## MnNi₂Cl₆ (space group C2/m), 2D slab, 2-layer slab
rev-vdW-DF2 results
highest spin magnetic moment among all atomic sites: 4.412 Bohr magnetons

## MnCoSeTe (space group P3m1)
LDA results
calculated energy gap: 0.0 eV

## yttrium nickel borocarbide (space group I4/mmm), (1 0 0) surface plane, 7.1 Å thick film
PBE results
DOS within ~0.2 eV of EF: 0.510 states/eV per atom

## PdNiSi (space group Amm2), (0 1 0) surface plane, 16.9 Å thick film
PBEsol results
surface energy: 1.8 J/m^2

## CdHgZnSe3 (space group P3m1), (11-20) surface, 10.5 Å film
PET-MAD-S 1.6 (machine-learned potential) results
surface energy: 0.3 J/m^2

## ZrNb₂ (space group Fmmm), (0 1 0) surface plane, 19.7 Å thick film
PBE results
calculated energy gap: 0.0 eV

## ordered Hf₀.₅Zr₀.₂₅Ti₀.₂₅O₂ (space group P2), neutral antisite Ti on the Hf sublattice (site 2 of 2), supercell of 36 atoms
PBEsol results
mean outward displacement of first-shell atoms from the defect site: -0.077 angstrom
largest displacement of a host atom: 0.111 angstrom

## HfTaMoNb₂C₅ (space group Imm2)
PBE results
Mo–neighbour distance averaged over the 6 closest atoms: 2.228 angstrom

## BiSbTe3 (space group R3m), sheet, 1 layer
LDA results
hole effective mass (harmonic mean over directions): 0.356 m_0

## TiAuCu₂ (space group P4/mmm)
PBE results
calculated energy gap: 0.0 eV

## CaIn₂ (space group P6₃/mmc), substitutional La on the Ca site, substituted fraction x = 1/12
PET-OMAD-S (machine-learned potential) results
substitutional energy: -0.2 eV

## Mg₅Zn₂O₇ (space group C2/m)
PBEsol results
unit-cell parameter a: 9.461 angstrom
b-axis lattice constant: 4.226 angstrom
c lattice constant: 6.687 angstrom
D_calc: 4.570 g/cc
nearest-neighbor distance averaged over all atoms: 2.099 angstrom
β (conventional cell): 98.04 degrees

## KLiSnN₂ (space group P-4m2)
PET-OMat-S (machine-learned potential) results
elastic stiffness constant C44: 6.10 GPa
polycrystalline Poisson's ratio ν (Hill average): 0.320

## VSeS (space group P-6m2)
PBE+D3(BJ) results
unit-cell parameter a: 3.211 angstrom
c lattice constant: 24.02 angstrom

## SnSeTe (space group P3m1), (11-20) surface plane, 8.3 Å thick film
PBE results
DOS within ~0.2 eV of EF: 0.452 states/eV per atom

## HfTi3N2 (space group Amm2), (010) surface, 13.9 Å film
PBEsol results
electron work function: 3.6 eV